1. Lu6RuO12 (R-3): r²SCAN mean phonon frequency (Lu) 130 cm-1, mean phonon frequency (Ru) 259 cm-1, mean phonon frequency (O) 413 cm-1
2. C16H10ClN3O2Zn (P21/m, no. 11): r2SCAN+rVV10 mean phonon frequency (Zn) 164 cm-1, mean phonon frequency (C) 882 cm-1, mean phonon frequency (O) 473 cm-1, mean phonon frequency (N) 730 cm-1, mean phonon frequency (H) 1672 cm-1, mean phonon frequency (Cl) 150 cm-1
3. iron mononitride (F-43m, no. 216): r²SCAN mean phonon frequency 369 cm-1, Debye temperature of the mean phonon frequency 707 K, widest phonon gap 161 cm-1, zero point energy 68.5 meV/atom, isochoric specific heat at 298 K 0.537 J/(g K)
4. AlGaAsP (R3m, no. 160): r²SCAN mean phonon frequency (Ga) 171 cm-1, mean phonon frequency (Al) 318 cm-1, mean phonon frequency (As) 185 cm-1, mean phonon frequency (P) 304 cm-1
5. Cd(CH4N2S)2(SCN)2·2H2O (P-1, no. 2): r2SCAN+rVV10 mean phonon frequency (Cd) 95 cm-1, mean phonon frequency (C) 828 cm-1, mean phonon frequency (O) 327 cm-1, mean phonon frequency (N) 616 cm-1, mean phonon frequency (H) 1688 cm-1, mean phonon frequency (S) 245 cm-1
6. InCu2F6 (Pnnm, no. 58): r²SCAN mean phonon frequency (Cu) 158 cm-1, mean phonon frequency (In) 170 cm-1, mean phonon frequency (F) 263 cm-1
7. SnZnCu2Te3Se (Cm, no. 8): r2SCAN+rVV10 mean phonon frequency (Cu) 126 cm-1, mean phonon frequency (Zn) 136 cm-1, mean phonon frequency (Sn) 130 cm-1, mean phonon frequency (Te) 117 cm-1, mean phonon frequency (Se) 152 cm-1
8. MnGeB2O6 (R-3, no. 148): r2SCAN+U mean phonon frequency (Mn) 181 cm-1, mean phonon frequency (Ge) 282 cm-1, mean phonon frequency (B) 906 cm-1, mean phonon frequency (O) 546 cm-1
9. SrHfB2O6 (R-3, no. 148): r²SCAN mean phonon frequency (Sr) 122 cm-1, mean phonon frequency (Hf) 157 cm-1, mean phonon frequency (B) 903 cm-1, mean phonon frequency (O) 493 cm-1
10. SrCu(OH)4·H2O (P2/c, no. 13): r²SCAN mean phonon frequency (Sr) 132 cm-1, mean phonon frequency (Cu) 209 cm-1, mean phonon frequency (O) 379 cm-1, mean phonon frequency (H) 1666 cm-1
11. GaRhY (Pnma, no. 62): r²SCAN mean phonon frequency (Y) 133 cm-1, mean phonon frequency (Rh) 118 cm-1, mean phonon frequency (Ga) 151 cm-1
12. LiSO3F (C2/m): r2SCAN+rVV10 mean phonon frequency (Li) 390 cm-1, mean phonon frequency (S) 688 cm-1, mean phonon frequency (O) 514 cm-1, mean phonon frequency (F) 350 cm-1